FeGa (space group Pm-3m) by r²SCAN -> lattice constant a 2.936 Å
In<sub>4</sub>Te<sub>2</sub>SeS (space group P3m1), neutral V<sub>Te</sub> center (site 1 of 2), pure-element reservoirs, 32-atom supercell by r2SCAN+D4 -> formation energy 2.1 eV
monoclinic GaAlO3 (space group C2/m), (100) surface, 5.8 Å film by PBE -> ionization energy 6.8 eV
AlN, sheet by HSE06@PBE -> ionization energy 6.2 eV
LaZnSbO (space group P4/nmm) by HSEsol -> theoretical smallest direct gap 0.641 eV
SrPbGe<sub>2</sub>O<sub>6</sub> (space group P4/mmm) by PBE+D3 (remark: doubtful) -> density of states within about 0.4 eV of the Fermi level 0.017 states/eV per atom
Li<sub>2</sub>CuAgGa<sub>4</sub>S<sub>8</sub> (space group Amm2) by PBEsol -> formation energy -0.8 eV/atom
LaYCl<sub>6</sub> (space group P-6) by PBE (remark: doubtful) -> mean electron effective mass 2.78 m_e